Compound; Space group; Case; Functional; Remark; Result
WFeCo4; F-43m; -; DFT-LDA; -; "density of states N(E) averaged over approximately EF ± 0.4 eV 1.411 states/eV per atom; spin polarisation near the Fermi level -42.76 %; largest single-site spin moment (m_max) 2.261 μ_B"
Al2GeLaZn; I4mm; -; r2SCAN meta-GGA; -; density of states N(E) averaged over approximately EF ± 0.4 eV 0.429 states/eV per atom
AsHgSb; R3m; -; OFR2; -; density of states N(E) averaged over approximately EF ± 0.4 eV 0.302 states/eV per atom
TaTi; P-3m1; 2 + 2 superlattice; DFT (PBEsol); -; density of states N(E) averaged over approximately EF ± 0.4 eV 1.357 states/eV per atom
NbS2Se2W; P-6m2; 2 + 2 superlattice; DFT-LDA; -; density of states N(E) averaged over approximately EF ± 0.4 eV 0.473 states/eV per atom
BC2Mo2; Imm2; -; DFT (PBEsol); -; density of states N(E) averaged over approximately EF ± 0.4 eV 0.480 states/eV per atom
Pd3S; Cmcm; -; HISS; -; density of states N(E) averaged over approximately EF ± 0.4 eV 0.258 states/eV per atom
Al2CuRu; P4/mmm; 1 + 1 superlattice; DFT-LDA; -; density of states N(E) averaged over approximately EF ± 0.4 eV 0.299 states/eV per atom
MgCoNiIn; F-43m; -; r2SCAN meta-GGA; -; "density of states N(E) averaged over approximately EF ± 0.4 eV 0.511 states/eV per atom; spin polarisation near the Fermi level -20.39 %; largest single-site spin moment (m_max) 1.459 μ_B"
ordered Hf0.25Zr0.25Ti0.5Te2; P2/m; 1 + 1 superlattice; DFT-LDA; doubtful: the k-mesh, or the interpolation on it, may be too coarse; density of states N(E) averaged over approximately EF ± 0.4 eV 0.468 states/eV per atom
KO3Ru; Pm-3m; -; DFT (PBEsol); -; density of states N(E) averaged over approximately EF ± 0.4 eV 0.735 states/eV per atom
Hf2InTi2; Pmmm; 1 + 1 superlattice; BLYP; -; density of states N(E) averaged over approximately EF ± 0.4 eV 1.291 states/eV per atom
NdReGe; P4/nmm; -; r2SCAN+SOC; doubtful; density of states N(E) averaged over approximately EF ± 0.4 eV 1.315 states/eV per atom
TiNbC; P3m1; 3 + 3 superlattice; PBEsol+D3(BJ)-ATM; -; density of states N(E) averaged over approximately EF ± 0.4 eV 0.735 states/eV per atom
ordered SrNiCuSi0.5Ge0.5; P3m1; 1 + 1 superlattice; TPSS; -; density of states N(E) averaged over approximately EF ± 0.4 eV 0.486 states/eV per atom
PbPt6Sn; Fm-3m; 1 + 1 superlattice; rMS-RPBEl; -; density of states N(E) averaged over approximately EF ± 0.4 eV 0.349 states/eV per atom